Calculated properties

We ran r2SCAN on Na₂SrSnCl₆ [No. 146] and found that its directionally averaged hole effective mass (harmonic mean) is 4.281 m₀. When ZnGa₂Se₂S₂ [No. 5] is calculated with r2SCAN, the directionally averaged hole effective mass (harmonic mean) is 0.440 m₀, the largest normal-mode wavenumber at the simulation cell's Brillouin-zone center is 340.1 cm⁻¹ and the formation energy referenced to the I-42m phases of ZnGa₂Se₄ and ZnGa₂S₄ is 4.266 meV/atom. We ran r2SCAN on ordered Si₀.₁Ge₀.₉ [No. 119] and found that its directionally averaged hole effective mass (harmonic mean) is 0.076 m₀. When ordered AlP₀.₂₅As₀.₇₅ [No. 38] is calculated with MGGAC, the directionally averaged hole effective mass (harmonic mean) is 0.349 m₀. We ran r2SCAN+D3(BJ) on ordered ScTa₀.₅Nb₀.₅O₄ [No. 3] (remark: doubtful) and found that its directionally averaged hole effective mass (harmonic mean) is 2.546 m₀. When ordered Hf₀.₅Zr₀.₅Ta₀.₅Nb₂.₅S₆ [No. 1] is calculated with GFN1-xTB (tight binding) (remark: doubtful), the directionally averaged hole effective mass (harmonic mean) is 5.196 m₀. We ran PBEsol on AuAlTe2 [I-42d] (remark: doubtful: the gap is so narrow that the bands may be inverted) and found that its directionally averaged hole effective mass (harmonic mean) is 0.074 m₀. We ran PBEsol+SOC on Mg₅NiO₆ [No. 12] (remark: doubtful) and found that its directionally averaged hole effective mass (harmonic mean) is 1.675 m₀. We ran PBEsol on Rb₂TeBr₄ [No. 139] (remark: doubtful) and found that its directionally averaged hole effective mass (harmonic mean) is 4.001 m₀. We ran LDA on ordered Cs₀.₂Rb₀.₈I₀.₄Cl₀.₆ [No. 71] and found that its directionally averaged hole effective mass (harmonic mean) is 1.175 m₀ and its largest normal-mode wavenumber at the simulation cell's Brillouin-zone center is 148.8 cm⁻¹. We ran r2SCAN on MgSbSe₂I [No. 12] and found that its directionally averaged hole effective mass (harmonic mean) is 0.705 m₀. We ran r2SCAN+D3(BJ) on Bi₃AsTe₆ [No. 160] and found that its directionally averaged hole effective mass (harmonic mean) is 0.145 m₀. We ran mBEEF on KH₂SI [No. 51] and found that its directionally averaged hole effective mass (harmonic mean) is 2.279 m₀. We ran PBEsol on ordered Cs₀.₅Na₀.₅LaO₂ [No. 187] (remark: doubtful) and found that its directionally averaged hole effective mass (harmonic mean) is 2.016 m₀. When Ti₂Ru₃Bi₂ [No. 160] is calculated with PBEsol (remark: doubtful: the gap is so narrow that the bands may be inverted), the directionally averaged hole effective mass (harmonic mean) is 0.583 m₀. When Mg₃O₂Se [No. 71] is calculated with PBEsol (remark: doubtful), the directionally averaged hole effective mass (harmonic mean) is 0.436 m₀. We ran r2SCAN on NaAsTe₂ [No. 160] and found that its directionally averaged hole effective mass (harmonic mean) is 0.568 m₀. We ran PBEsol on CsRbPdH2 [R3m] and found that its directionally averaged hole effective mass (harmonic mean) is 3.295 m₀, its shear modulus (VRH average) is 4.39 GPa, its E_Hill is 11.80 GPa, its C11 is 18.89 GPa and its C12 is 11.79 GPa. We ran AM05 on ScIn₂N₃ [No. 44] and found that its directionally averaged hole effective mass (harmonic mean) is 1.101 m₀. We ran PBEsol on BaMgTeSe [Pm] and found that its directionally averaged hole effective mass (harmonic mean) is 0.297 m₀, its shear modulus (VRH average) is 19.25 GPa, its E_Hill is 50.04 GPa, its largest normal-mode wavenumber at the simulation cell's Brillouin-zone center is 254.1 cm⁻¹, its formation energy referenced to the R3m phases of BaMgTe₂ and BaMgSe₂ is 27.78 meV/atom and its Hill-averaged Poisson ratio is 0.300. When Ca₂FeO₃ [No. 71] is calculated with r2SCAN+rVV10 (remark: not the ground state; doubtful), the directionally averaged hole effective mass (harmonic mean) is 5.508 m₀. We ran r2SCAN on B₂Al₂PAs₃ [No. 8] and found that its directionally averaged hole effective mass (harmonic mean) is 0.310 m₀. When SnZn3SSe3 [Pmm2] is calculated with vdW-DF3-opt2 (remark: doubtful: the gap is so narrow that the bands may be inverted), the directionally averaged hole effective mass (harmonic mean) is 0.805 m₀. We ran r2SCAN+D3(BJ) on Sr₂CdO₂Br₂ [No. 12] (remark: doubtful) and found that its directionally averaged hole effective mass (harmonic mean) is 2.197 m₀. We ran PBEsol on Zn5S3SeTe [R3m] (remark: doubtful: the gap is so narrow that the bands may be inverted) and found that its directionally averaged hole effective mass (harmonic mean) is 0.237 m₀. We ran optB88-vdW on ordered LiAl₀.₅In₀.₅Se₀.₅S₁.₅ [No. 1] (remark: doubtful) and found that its directionally averaged hole effective mass (harmonic mean) is 0.732 m₀. When ordered In₀.₅Sc₀.₅N [No. 122] is calculated with MS1, the directionally averaged hole effective mass (harmonic mean) is 1.726 m₀. When In4Al2PAs5 [P3m1] is calculated with r2SCAN, the directionally averaged hole effective mass (harmonic mean) is 0.163 m₀. We ran SOGGA on Ca₂ScTaO₆ [No. 123] (remark: doubtful) and found that its directionally averaged hole effective mass (harmonic mean) is 0.743 m₀. We ran r2SCAN on CsBeBrCl2 [Cc] (remark: doubtful) and found that its directionally averaged hole effective mass (harmonic mean) is 2.577 m₀. We ran LDA on Pb4ZnS2Te3 [R3m] and found that its directionally averaged hole effective mass (harmonic mean) is 0.718 m₀. When Ba₂Mg₂P₂O [No. 139] is calculated with PBEsol (remark: doubtful), the directionally averaged hole effective mass (harmonic mean) is 0.503 m₀.